Calculated properties

crystal	case	theory	result
bare tetragonal SrTiO3(001), SrO-ended	ordered monolayer of the sulfonic acid C18H38O3S (R-SO3H → RSO3* + H*, R = octadecyl, H* on a surface anion), 3.3 molecules per nm², 1 per cell	rev-vdW-DF2	number of gauche bonds in the tails 0 per cell; mean number of bonds to the surface 4 per molecule; mean bond length from the molecule's O to the surface's Sr 2.75 Å
pristine (001) facet of monoclinic-phase ZrO2	ordered monolayer of the thiol C10H5F17S (R-SH → RS* + H*, R = 1H,1H,2H,2H-perfluorodecyl, H* on a surface anion), 3.73 molecules per nm², 1 per cell	rev-vdW-DF2	number of gauche bonds in the tails 0 per cell; mean number of bonds to the surface 2 per molecule; mean bond length from the molecule's S to the surface's Zr 2.76 Å